First-principles data

Compound & Symmetry & Case & Method & Heat of solution of Pt [eV] & Heat of solution of Pt at saturation [eV] & Change of volume by one atom of Pt [Å³] \\
\hline
zeta-Fe2N-type V$_2$C & - & Pt as a dilute alloying solute & DFT (r2SCAN) & 0.96 & 2.05 & 1.7 \\
ordered TiGe$_{0.25}$Si$_{0.75}$ & No. 11 & Pt as a dilute alloying solute & DFT (r2SCAN) & -0.08 & 1.54 & 4.7 \\
Fe$_3$Co & No. 123 & Pt as a dilute alloying solute & DFT (r2SCAN) & -0.84 & 0.06 & 7.0 \\
Ti$_3$Si & No. 194 & Pt as a dilute alloying solute & DFT (r2SCAN) & -2.29 & 0.49 & 2.8 \\
Ti$_5$Si$_4$ & No. 92 & Pt as a dilute alloying solute & DFT (r2SCAN) & -0.82 & 0.79 & -3.8 \\
Ta5N6 & P63/mcm & dilute Pt solute & DFT (r2SCAN) & 3.12 & 3.58 & 7.6 \\